Computed values

r²SCAN-L run on Ir3Ga2Al (space group P4/mmm) finished: density of states within about 0.2 eV of the Fermi level = 0.406 states/eV per atom
r2SCAN meta-GGA run on In2PbBr2I2 (space group C2/m), +2.4% biaxial strain in the (100) plane (remark: without LO-TO splitting) finished: highest zone-center phonon frequency = 112 cm-1
PET-MAD-S 1.6 (machine-learned potential) run on ZrTiGeSi3 (space group C2) finished: volume = 15.8 Å³/atom
r2SCAN meta-GGA run on RbBiSTe (space group R3m) finished: density = 5.589 g/cm³, mean distance to the nearest neighbour = 3.068 Å, lattice constant a = 4.371 Å, lattice constant c = 24.46 Å, mean distance from the Rb site to its 3 nearest neighbours = 3.312 Å
DFT (PBEsol) run on Mg2RuInGa2 (space group C2/m) finished: bulk modulus = 91 GPa
r²SCAN+D4 run on RbSrCaO6I (space group R3) finished: lowest optical phonon at the zone centre (negative if imaginary) = 85.55 cm⁻¹, mean electronic relative permittivity = 3.032, long-wavelength refractive index (mean over directions) = 1.741, birefringence (extraordinary less ordinary index) = 0.024
r2SCAN meta-GGA run on AgGaGeO4 (space group I-4) finished: lowest optical phonon at the zone centre (negative if imaginary) = 67.89 cm⁻¹
DFT-LDA run on Ta2WMoP4 (space group Pmm2) finished: density of states within about 0.2 eV of the Fermi level = 0.387 states/eV per atom
r2SCAN meta-GGA run on Mg4TaNbN6 (space group Cm), at 5 GPa (remark: without LO-TO splitting) finished: highest zone-center phonon frequency = 845 cm-1
MACE-MPA-0 (machine-learned potential) run on Cu2CdSnSTe3 (space group Cm) finished: volume = 28.6 Å³/atom
DFT-LDA run on Y2RhAgAl4 (space group Amm2) finished: density of states within about 0.2 eV of the Fermi level = 0.489 states/eV per atom
DFT-LDA run on NbAgNi4 (space group F-43m) finished: formation energy = -0.20 eV/atom
HSE06 hybrid DFT run on orthorhombic copper germanium selenide (space group Imm2), under biaxial strain of +0.5% in the (001) plane finished: energy relative to the unstrained cell = 0.262 meV/atom, mean in-plane stress, positive in tension = 0.385 GPa
HSE06 hybrid DFT run on Bi2Sb4O8Se (space group P-1), constrained to the Bi2Sb4O8S lattice finished: mean distance to the nearest neighbour = 2.035 Å, mean distance from the Se site to its 12 nearest neighbours = 3.412 Å
PET-OMAD-S+D3(BJ) (machine-learned potential) run on ordered Cd0.6Hg0.4Te (space group R3m) finished: formation energy = -0.18 eV/atom
r2SCAN meta-GGA run on In4NAs3 (space group Pmm2), constrained to the In4NP3 lattice finished: mean distance to the nearest neighbour = 2.357 Å, mean distance from the As site to its 4 nearest neighbours = 2.559 Å